{"formula": "wurtzite GaN", "sg": "P63mc", "case": "Sr on Ga's site, net spin 1 μB at charge 0 and 0 μB at charge -1", "xc": "HSE06", "trap level Et − Ev (0/-) [eV]": 0.76, "trap depth Ec − Et (0/-) [eV]": 2.46}
{"formula": "monoclinic IGZO (InGaZnO4)", "sg": "#10", "case": "point defect Se(O), cation-ordered structure, O site coordinated by 1 Ga + 3 In, average distance 2.15 Å, total magnetic moment 1 μB for q = +3 and 0 μB for q = +2, metastable configuration for q = +2", "xc": "HSE06", "remark": "it has rearranged away from the named sites; one charge is never the lowest (negative U); an unsure charge correction", "trap level Et − Ev (3+/2+) [eV]": 0.59, "trap depth Ec − Et (3+/2+) [eV]": 2.43}
{"formula": "zircon-type hafnium silicate", "case": "point defect H(i), ground-state structure at each charge state q", "xc": "r2SCAN", "remark": "not checked against measurements", "trap level Et − Ev (+/-) [eV]": 3.86, "pressure coefficient of the energy separation from the VBM up to the (+1/-1) level [meV/GPa]": 3, "pressure coefficient of the (+1/-1) transition level relative to the conduction band, as depth below the CBM [meV/GPa]": 21}
{"formula": "3C-SiC", "sg": "F-43m", "case": "As on Si's site", "xc": "HSE06 + a hydrogenic model with r2SCAN's band mass", "remark": "this method missed its lab check", "trap level Et − Ev (+/0) [eV]": 2.19, "trap depth Ec − Et (+/0) [eV]": 0.04, "measured": "SiC (4H, P63mc): defect level below the conduction band = 67 meV, or 0.067 eV (for As, donor, hexagonal site, Hall effect), defect level below the conduction band = 127 meV (for As, donor, cubic site)"}